First-principles data

crystal	symmetry	case	functional	remark	result
Co2Ni3Al3	No. 38	at 10 gigapascals	PBEsol	-	density of states N(E) averaged over approximately EF ± 0.2 eV 0.665 states/eV per atom; electron spin polarization in an energy window around EF -48.81 %; maximum atom-resolved spin moment 0.659 Bohr magnetons
PtAl3	No. 194	-	PBEsol	doubtful	density of states N(E) averaged over approximately EF ± 0.2 eV 0.452 states/eV per atom
MgPt2	Fd-3m	-	WC	-	density of states N(E) averaged over approximately EF ± 0.2 eV 0.688 states/eV per atom
Cr3Pt5	P4/mmm	-	LDA	-	density of states N(E) averaged over approximately EF ± 0.2 eV 1.374 states/eV per atom; electron spin polarization in an energy window around EF 8.82 %; maximum atom-resolved spin moment 0.384 Bohr magnetons
V4RhPt	No. 216	-	LDA	-	density of states N(E) averaged over approximately EF ± 0.2 eV 0.943 states/eV per atom
Y3Ni4Zn2	No. 12	fixed Sc3Ni4Zn2 cell	HSE06	-	density of states N(E) averaged over approximately EF ± 0.2 eV 0.390 states/eV per atom
CeNiMg	No. 189	-	SG4	-	density of states N(E) averaged over approximately EF ± 0.2 eV 1.819 states/eV per atom
Mn2Fe3Pt2Co	Pmm2	-	HSE06	-	density of states N(E) averaged over approximately EF ± 0.2 eV 0.197 states/eV per atom; electron spin polarization in an energy window around EF 29.13 %; maximum atom-resolved spin moment 4.127 Bohr magnetons
La2PtAs2	No. 194	(0001) biaxial strain, ε∥ = +3%, ε⊥ = 0	r2SCAN	-	density of states N(E) averaged over approximately EF ± 0.2 eV 0.072 states/eV per atom; ΔE vs. the undeformed cell 31.59 meV atom⁻¹; mean biaxial stress (tension positive) 6.239 GPa
Fe4CoSb4	No. 87	-	r2SCAN	-	density of states N(E) averaged over approximately EF ± 0.2 eV 0.432 states/eV per atom; electron spin polarization in an energy window around EF -1.13 %; maximum atom-resolved spin moment 2.745 Bohr magnetons
NiCu6	No. 12	under uniaxial strain of +0.75% in the [010] direction	PBEsol	-	density of states N(E) averaged over approximately EF ± 0.2 eV 0.433 states/eV per atom; ΔE vs. the undeformed cell 0.305 meV atom⁻¹; σ_uniaxial (tensile > 0) 1.108 GPa
FePd2Ni	No. 139	-	r2SCAN	-	density of states N(E) averaged over approximately EF ± 0.2 eV 0.913 states/eV per atom; average vF 2.747 10⁵ m/s; electron spin polarization in an energy window around EF -69.55 %; maximum atom-resolved spin moment 3.375 Bohr magnetons
In3Te4	No. 166	-	BEEF-vdW	-	density of states N(E) averaged over approximately EF ± 0.2 eV 0.209 states/eV per atom
Fe2Co3Mn4	No. 12	fixed Fe2Co3Pt4 cell	PBEsol	-	density of states N(E) averaged over approximately EF ± 0.2 eV 1.574 states/eV per atom; electron spin polarization in an energy window around EF 6.68 %; maximum atom-resolved spin moment 3.080 Bohr magnetons
VFeCoRh	No. 47	-	PBEsol+SOC	-	density of states N(E) averaged over approximately EF ± 0.2 eV 0.876 states/eV per atom; maximum atom-resolved spin moment 1.567 Bohr magnetons; largest magnitude of the atomic orbital moment μL 0.054 Bohr magnetons
Mn4GaPb3	No. 146	-	PBEsol	-	density of states N(E) averaged over approximately EF ± 0.2 eV 0.835 states/eV per atom; electron spin polarization in an energy window around EF -47.80 %; maximum atom-resolved spin moment 2.837 Bohr magnetons
CaAuAs	No. 187	under uniaxial strain of -2.4% in the [1-100] direction	MS-PBEl	-	density of states N(E) averaged over approximately EF ± 0.2 eV 0.263 states/eV per atom; average vF 4.818 10⁵ m/s; ΔE vs. the undeformed cell 4.457 meV atom⁻¹; σ_uniaxial (tensile > 0) -2.682 GPa
Ti4NiAg	No. 123	ε_biax = +2% in the (110) plane	rev-vdW-DF2	-	density of states N(E) averaged over approximately EF ± 0.2 eV 0.772 states/eV per atom
V5Ru2Fe	I4/mmm	+2% uniaxial strain along [001], other dimensions held	r2SCAN	-	density of states N(E) averaged over approximately EF ± 0.2 eV 0.750 states/eV per atom; ΔE vs. the undeformed cell 6.891 meV atom⁻¹; σ_uniaxial (tensile > 0) 8.694 GPa
Sc3C	No. 167	-	r2SCAN	doubtful: the average over energy may be far from the value at the Fermi level itself, and can even change the other way	density of states N(E) averaged over approximately EF ± 0.2 eV 1.314 states/eV per atom
RhCoAl	No. 69	-	PBEsol	-	density of states N(E) averaged over approximately EF ± 0.2 eV 0.794 states/eV per atom; electron spin polarization in an energy window around EF -37.40 %; maximum atom-resolved spin moment 1.637 Bohr magnetons
Al	No. 166	at 5 gigapascals	LDA	-	density of states N(E) averaged over approximately EF ± 0.2 eV 0.389 states/eV per atom; average vF 13.02 10⁵ m/s
Nb2In	No. 139	-	r2SCAN	-	density of states N(E) averaged over approximately EF ± 0.2 eV 0.736 states/eV per atom; average vF 3.740 10⁵ m/s; modulus of rigidity (Hill average) 72.42 GPa; VRH-averaged elastic modulus E 185.6 GPa; C11 214.8 GPa; C12 136.7 GPa
PdAu2Zn5	No. 139	-	PBEsol	-	density of states N(E) averaged over approximately EF ± 0.2 eV 0.214 states/eV per atom